Calculated properties

r2SCAN with semicore states gives an O atom (bonded to 1 In and 3 Zn at 2.05 to 2.11 Å) in a-InGaZnO4 cooled at a rate of 270 × 10¹² K/s (melt-quench model no. 7, without defects) (remark: such values missed their lab check; a learned potential made the glass) a quadrupole coupling C_Q of ¹⁷O of -3.89 MHz. r²SCAN predicts that N on O's site in alpha-Ga2O3 (R-3c) has a unpaired electrons (charge +5) of 0.0, a unpaired electrons (charge +1) of 0.0, a unpaired electrons (charge 0) of 1 and a unpaired electrons (charge -1) of 0.0. rev-vdW-DF2 gives a 3-atom Mo cluster on β-Si3N4(0001) with 6.0 Si-H and 6.0 NH per nm² (lowest-energy motif found, surface reactions not excluded) (remark: the same calculation in r2SCAN+rVV10 missed its lab check; it reacts with the surface, and a lower structure may well be missing) a binding energy per atom against isolated adatoms (positive if bound) of 2.92 eV, an energy per atom relative to the bulk metal of 2.65 eV and a binding energy per atom against free atoms (positive if bound) of 4.11 eV. r2SCAN+rVV10 gives atomic Cl adsorbed on aminated monoclinic HfO2(001), with 3.8 bridging NH2 and 3.8 bridging OH per nm² (surface coverage 0.95 /nm²) (remark: the surface is metastable, as it has a lower form) a net Bader charge on the adsorbate of -0.57 e, a vacuum level shift on adsorption of 0.45 eV and a magnitude of the adsorbate's Hirshfeld spin moment of 0.26 μB.